Calculations on Mg₇In₈ReF₄₀ (P1̄) with r²SCAN yield a formation energy of -3.05 eV per atom.
Calculations on Ca₂TiO₄ (P4₁22) with r²SCAN yield a magnetic moment of 0.00 μB per atom.